cyclo[C(CH)CCCHCH(O)]* → cyclo[C(CH)CCCCH(O)]* + H* on Ir(100) by RPBE//rev-vdW-DF2 → intrinsic activation energy of the surface step, from the adsorbed reactant 1.04 eV
reaction Ru(acac)2(CO)2* → Ru(acac)2(CO)* + CO* on Ru(10-15) precovered with 4.1 CH3 per nm², 1.69 nm² cell, acac: acetylacetonate by rev-vdW-DF2 (remark: this method missed its lab check on clean surfaces' barriers) → intrinsic activation energy of the surface step, from the adsorbed reactant 0.29 eV
scission of SiH3N(CH3)2* into N(CH3)2* and SiH3* on Si-terminated MoSi2 (112) in its tetragonal form, precovered with 8.1 CO per nm², surface cell area 1.24 nm² by rev-vdW-DF2 (remark: this method missed its lab check on clean surfaces' barriers; the surface itself rearranges; the layer rearranges into a lower form than its reference; the layer has a lower arrangement that the search missed; counts from the reactant's rearranged layer; the top may be too high, as its layer is in a higher form than the reactant's; may include a further rebuilding of the surface) → intrinsic activation energy of the surface step, from the adsorbed reactant 2.33 eV
dissociation of adsorbed (CH3)3CNH2 into adsorbed (CH3)3CNH and H on F-precovered Mo(110) (10.7 F atoms per nm²), surface cell area 1.12 nm² by r2SCAN+rVV10//rev-vdW-DF2 (remark: the same calculation in rev-vdW-DF2 missed its lab check on clean surfaces' barriers; the layer rearranges into a higher form than its reference, and a lower one may exist; the layer has a lower arrangement that the search missed) → intrinsic activation energy of the surface step, from the adsorbed reactant 1.01 eV